Calculated properties

With PBEsol+DMFT, we obtain for the potassium bismuth ruthenium oxide K2BiRuO6 (Fm-3m) a max. long-lived d moment (PM state) of 1.322 μB, a maximum instantaneous local moment of a d shell of 2.042 μB and a m*/m_band of 1.984.
Calculations on SnTe (P63/mmc) (started as NiAs type) with LDA yield a D(E) averaged from about 0.2 eV below to about 0.2 eV above EF of 0.174 states/eV per atom and an average vF of 5.824 10⁵ m/s.
Calculations on the barium cadmium sulfide Ba2CdS3 (P-3m1) with PBEsol yield an average electron effective mass of 0.27 m0.
Calculations on osmium hexafluoride (P-31m) with EV93 yield a net magnetization of 0.29 μB per atom.
Calculations on Pb4SnS3Se2 (I4/mmm) with PBEsol yield a cell volume per atom of 26.3 A^3/atom.
With PBE0, we obtain for Rb5AgO2Te (P4/mmm) a calculated Eg^dir of 3.131 eV.
With r2SCAN, we obtain for the Sr-Ir-Pd compound SrIrPd (Imma) (cell parameters taken from SrIrNi) a D(E) averaged from about 0.2 eV below to about 0.2 eV above EF of 0.544 states/eV per atom, an arithmetic mean of the Voigt and Reuss shear moduli of 68.10 GPa, a Hill Young's modulus EH of 182.2 GPa, a νH of 0.338, a longitudinal wave speed cL in a polycrystal of 4.813 km/s and an aggregate shear-wave velocity VS of 2.381 km/s.
Calculations on the nickel cobalt germanide NiCo2Ge2 (P4/mbm) (external pressure of 10 GPa) with PET-OMat-S (machine-learned potential) yield a cell volume per atom of 11.7 A^3/atom.
Calculations on Mo3Se4Te2 (P3m1) (external pressure of 2 GPa) with HSE06+D3 yield a lattice parameter a of 3.310 Å, a unit-cell parameter c of 20.12 Å, a density of 7.470 g cm⁻³, an average nearest-neighbor distance of 2.563 Å, a d_min(Te–first shell) of 2.664 Å and a longest Te bond length in the first coordination shell of 2.664 Å.
With MACE-MPA-0 (machine-learned potential), we obtain for MoFe2Pt3 (P4/mmm) (-0.8% biaxial strain in the (001) plane) a cell volume per atom of 14.4 A^3/atom.
Calculations on SnWS2Se2 (Pm) (external pressure of 4 GPa) with rVV10 yield a cell volume per atom of 21.8 A^3/atom.
Calculations on C6H18Cr2N12 (R-3) (+1.6% uniaxial strain along [1-100], other dimensions held) with r2SCAN+rVV10 yield a net magnetization of 0.16 μB per atom.
Calculations on the Co-Ta-Mo compound CoTaMo4 (Cmmm) with EAM (force field) (remark: without LO-TO splitting) yield a highest-frequency Γ mode without LO–TO splitting of 271 cm^-1.
Calculations on the Pd-Ga compound Pd5Ga (Pmmn) with PET-OMAD-S (machine-learned potential) yield an arithmetic mean of the Voigt and Reuss shear moduli of 36.46 GPa, a Hill Young's modulus EH of 102.4 GPa, a νH of 0.404, a longitudinal wave speed cL in a polycrystal of 4.423 km/s, an aggregate shear-wave velocity VS of 1.774 km/s and a Debye temperature from elastic constants of 246.0 K.
Calculations on WC-type niobium nitride (under +3% shear between [11-20] and [1-100]) with PBEsol+DMFT yield a max. long-lived d moment (PM state) of 0.000 μB, a maximum instantaneous local moment of a d shell of 1.568 μB and a m*/m_band of 1.069.
Calculations on the niobium cobalt nickel germanide Nb4CoNi3Ge4 (I-42m) with r2SCAN yield a D(E) averaged from about 0.4 eV below to about 0.4 eV above EF of 0.687 states/eV per atom.